formula, space group, case, functional, result
NbWCN, Pmn21, -, r²SCAN, energy of formation -0.7 eV per atom
Hf4Mg3Zr2, "P-1, #2", pressurized to 1 GPa, PET-MAD-S 1.6 (machine-learned potential), lowest optical phonon at the zone centre (negative if imaginary) 74.93 cm⁻¹